According to r2SCAN meta-GGA, Mn₂Pt₉Sb (P4/mmm) has a B0 of 219 GPa. At the r²SCAN+rVV10 level, the (10-14) surface of Pb2SeS (R-3m) shows a surface energy γ of 0.38 J m⁻². According to G₀W₀@r²SCAN, NbWSe₄ (P6̄m2) (start: r²SCAN) has a quasiparticle residue ZF at the Fermi surface in G₀W₀ starting from r2SCAN of 0.66, a band narrowing at EF from r2SCAN to G0W0 of -1 % and an occupied quasiparticle bandwidth from one-shot GW on r2SCAN of 6.57 eV. At the r2SCAN meta-GGA level, VCrAlC (P3̄m1) shows a ΔHf of -0.34 eV atom⁻¹. At the strained cells' stresses (r²SCAN) level, Al₂SnTe (I4̄2d) shows a longitudinal elastic modulus (AMSET input) of 82 GPa. At the r2SCAN meta-GGA level, MgZn₂Se₃ (Cc) shows a volumetric mass density of 4.55 g/cc, an energy relative to competing phases of 12 meV atom⁻¹ and an E_coh per atom of 3.08 eV atom⁻¹. According to r2SCAN meta-GGA, the (201) facet of Ba₂PdGa₇ (P4̄m2) has a surface energy γ of 0.81 J m⁻². According to r²SCAN+rVV10, harmonic, NaBiSe₂ (R3̄m) has a frequency of the lowest-lying optic mode at the Brillouin-zone centre (r²SCAN, imaginary taken as negative) of 70 1/cm, an ω_max(Γ) (r2SCAN, no LO-TO splitting) of 173 1/cm, a r2SCAN minimum phonon frequency ω_min over cell-doubling modes (< 0 if imaginary) of 32 1/cm, a r2SCAN most negative phonon frequency (0 if no imaginary modes) of 0 1/cm, a maximum phonon frequency (r2SCAN) of 206 1/cm and a r2SCAN phonon frequency averaged over all modes of 113 1/cm. At the Boltzmann equation in r²SCAN+rVV10 level, CaGd₂Te₄ (C2/m) (temperature: 300) (remark: without scattering by spins) shows an average κ_lat (r2SCAN+vdW, 300 K) of 2.91 W/m-K, a lattice contribution to the thermal conductivity along the least conducting axis at 300 K, calculated by solving the BTE with the r²SCAN functional of 1.92 W/m-K and an anisotropy factor κ_lat(max)/κ_lat(min) at T = 300 K from the BTE with the r2SCAN meta-GGA of 2.14. At the r2SCAN meta-GGA level, the (111) facet of NbNiGe₂ (P4/nmm) shows a surface energy γ of 1.87 J m⁻². At the HSE06+D3 level, TlBiS₂ (R3̄m) shows a total magnetic moment per atom of 0.00 μB per atom. At the r2SCAN meta-GGA level, SbO₂(OH) (Fdd2) shows a mean atomic volume of 14.0 Å³ per atom. At the r²SCAN+U level, ilmenite-type ZnSnO₃ (R3̄) shows a lattice thermal conductivity along the a axis at 300 K from the Boltzmann transport equation with r2SCAN+U of 7.57 W/m-K, a lattice thermal conductivity along the b axis at 300 K (BTE, r2SCAN+U) of 7.57 W/m-K, a c-axis lattice thermal conductivity at 300 K from the Boltzmann transport equation with r2SCAN+U of 5.91 W/m-K, a largest principal value of the r2SCAN+U BTE lattice thermal conductivity tensor at 300 K of 7.57 W/m-K, a Λ50 (r2SCAN+U phonon BTE, 300 K) of 44.9 nm and a κl,avg (300 K, isotopically pure, BTE, r²SCAN+U) of 7.10 W/m-K. According to r2SCAN meta-GGA, the (001) facet of Fe₃Co₄ (I4/mmm) has a work function Φ of 4.03 eV. According to r2SCAN meta-GGA, SrPt6P2 (Pa-3) has a volumetric mass density of 14.20 g/cc, an energy relative to competing phases of -39 meV atom⁻¹, an E_coh per atom of 5.49 eV atom⁻¹ and an electronic density of states at the Fermi level N(EF) of 0.36 per eV per atom. According to HSE06 with spin-orbit coupling, Te₂SO₇ (Pmn2₁) has a theoretical band-gap energy of 4.77 eV.